r²SCAN gives CsGdZnO3 in Cmcm a mean atomic volume of 19 Å³/atom.
DD-r²SCANH with spin-orbit coupling gives zircon-type YAsO4 in No. 141 a calculated energy band gap of 7.8 eV.
the Bethe-Salpeter equation for an X-ray absorption spectrum (on r²SCAN's bands) gives monoclinic K2CN2 in No. 12 a σ_abs at the first C K-edge XAS peak (BSE) of 12.7 Mb.
G₀W₀@r²SCAN (with r²SCAN's spin-orbit coupling added) gives tetragonal ordered Ga0.5Al0.5Sb in No. 122 a calculated direct QP gap (G₀W₀+SOC) of 1.46 eV and a calculated energy difference between the lowest direct and fundamental quasiparticle gaps (G₀W₀ including spin–orbit coupling) of 0.11 eV.
r²SCAN+rVV10 gives triclinic manganese indium fluoride MnIn2F6 in No. 2 a bulk modulus of 65 GPa.
r²SCAN predicts that cubic rhodium silicide RhSi2 in No. 225 has a calculated energy band gap of 0.0 eV.
r²SCANh gives dolomite-type CaSnB2O6 (remark: without LO-TO splitting) a maximum zone-center phonon frequency (no LO-TO splitting) of 1258 1/cm.
HSE gives MgSb2Te4 in R-3m a calculated energy band gap of 0.6 eV.
r²SCAN gives CaLaNi2 in Amm2 a calculated energy band gap of 0.0 eV.
r²SCAN+rVV10 gives La4Sb3 in I-43d a ρ of 6.75 g/cm^3, a signed distance to the hull of all other phases (positive above) of -2 meV atom⁻¹, a cohesive energy per atom of 4.95 eV/atom and a density of states at the Fermi level of 1.14 per eV per atom.
Meep, on r²SCAN+D4 predicts that ikunolite (Bi4S3) in No. 166 has a WGP extinction ratio at 248 nm of 23.2 dB and a transmission of the wire grid at 248 nm of 55 %.
r²SCAN predicts that ErRhIn in P-62m has a bulk modulus of 111 GPa.